Computed values

Calculations on loss of the CH3C(O)CHC(CH2)O ligand from Pt(CH3C(O)CHC(CH2)O)* to the Pt(111) surface, leaving Pt* with rev-vdW-DF2 yield a stretched Pt-O bond length in the TS geometry (bond breaking) of 3.02 Å, a ν_imag of the transition state (magnitude, slab frozen) of 43 1/cm, a net Bader charge of the adsorbate at the transition state of -0.29 e and a zero-point energy correction to the forward activation energy of -0.05 eV.